compound & space group & method & remark & calculated band gap [eV] \\
\hline
lithium hexafluorophosphate (LiPF6) & Fm-3m & r2SCAN0 & - & 12.00 \\
ZrSCl & I-4m2 & DFT-HSE06 & - & 0.25 \\
calcium lutetium nickel germanide (CaLu3Ni2Ge6) & P6/mmm & DFT-r2SCAN & - & 0.00 \\
Ca2 P4 Si1 & I-42d & DD-r2SCANH & - & 1.44 \\
Ag1 As1 Cs2 I6 & P-3m1 & r2SCAN+rVV10 & - & 1.72 \\
potassium metaarsenate (KAsO3) & Pbcn & DFT-HSE06 & - & 5.33 \\
lithium titanium sulfide (Li2TiS3) & Immm & DFT-HSE06 & - & 0.74 \\
palladium chloride (Pd5Cl14) & C2/m & DFT-HSE06 & - & 0.78 \\
intermetallic MgZnGa & P4/nmm & DFT-r2SCAN & - & 0.00 \\
Ba2SrWO6 & C2/m & DFT-HSE06 & - & 4.33 \\
strontium lanthanum iodide (Sr3La2I12) & P6/m & DFT-HSE06 & - & 3.55 \\
Br1 Lu1 Se1 & Pmmn & r2SCAN+rVV10 & - & 2.57 \\
B3P & R-3m & DFT-r2SCAN & - & 3.57 \\
I8 Nb4 O5 & C2 & HSE06+D3 & - & 1.49 \\
thallium samarium sulfide (TlSmS2) & R-3m & DFT-HSE06 & 4f levels left out & 2.05 \\
CsIOCl2 & Pba2 & DFT-HSE06 & - & 2.22 \\